Simulation summary

CoAu7Si2 (space group I4/mmm) / MACE-MPA-0 (machine-learned potential) / wavenumber of the lowest-lying optical phonon at the Brillouin zone centre (negative if imaginary): 35.97 cm-1
Pt7 W1 (space group I4/mmm) / EAM (force field) / wavenumber of the lowest-lying optical phonon at the Brillouin zone centre (negative if imaginary): 66.23 cm-1
In3 S4 (space group C2/m) / LDA / wavenumber of the lowest-lying optical phonon at the Brillouin zone centre (negative if imaginary): 62.26 cm-1
K2CdTiO4 (space group I-4) / MACE-MPA-0+D3(BJ) (machine-learned potential) / wavenumber of the lowest-lying optical phonon at the Brillouin zone centre (negative if imaginary): 77.08 cm-1